Computed values

## Ti<sub>3</sub>TaMn<sub>2</sub>, slab model of the (101) surface, thickness: approx. 11 Å, indexing: ordered cell, substitution: Re for outermost Mn
HSE results
calculated VBM–CBM gap: 0.00 eV

## Zn<sub>3</sub>SSe<sub>2</sub> [P3m1], V<sub>Zn</sub> (q = 0) defect (site 4 of 6), 36-atom host supercell, chemical potentials taken from the elemental phases
SevenNet-0 (machine-learned potential) results
formation energy: 2.88 eV

## Sc<sub>6</sub>IrAs<sub>2</sub>(10-10) surface [P-62m], 12.6 Å thick film
BEEF-vdW results
electronic DOS in a window of about ±0.2 eV centered on the Fermi energy: 1.176 states/eV per atom

## MgSc<sub>4</sub>PdCu<sub>2</sub>(11-20) surface [R-3m], 4.7 Å thick film
HSE results
work function: 3.55 eV